amorphous In-Zn oxide (In:Zn = 1:1), Zn atom (bonded to 5 O at 1.91 to 2.50 Å), defect-free, quenched sample 4 by HSE06 on r2SCAN geometries (remark: such values missed their lab check; a learned potential made the glass) => C_Q(⁶⁷Zn) -25.3 MHz
InAs (indium arsenide) by PBEsol (partly with r2SCAN force constants) + Boltzmann transport (3- and 4-phonon and isotope scattering) (remark: the host's gap nearly or wholly closes in this functional; only informally compared with measurements) => κ$_{L}$ (300 K, boundary MFP 20 nm) 3.21 W m-1 K-1, κ$_{L}$ (300 K, boundary MFP 100 nm) 7.04 W m-1 K-1, κ$_{L}$ (300 K, boundary MFP 1000 nm) 14.2 W m-1 K-1
MgO (magnesium oxide), complex formed by an oxygen-site vacancy and chlorine replacing oxygen, in the lowest form on its migration path by r²SCAN (remark: a rival form or path lies close; a doubtful electronic state; not checked against measurements) => P$_{min}$ (q = +1, E$_{F}$ at VBM), lowest principal value of the elastic dipole tensor P$_{ij}$ (P > 0 for expansion) 14.2 eV, intermediate principal double-force moment of the defect (elastic dipole, positive = expansive), charge +1, Fermi level at the top of the valence band 17.4 eV, largest elastic dipole eigenvalue at charge +1, Fermi energy at the valence-band maximum (positive if the lattice expands) 17.4 eV
gaseous MoCp2Cl⁺, singlet, cation of: chlorobis(cyclopentadienyl)molybdenum by B2GP-PLYP-D3(BJ)//ωB97X-D3(BJ) (remark: a ground state's spin is unsure) => singlet–triplet electronic energy gap (E$_{T}$ − E$_{S}$) 0.23 eV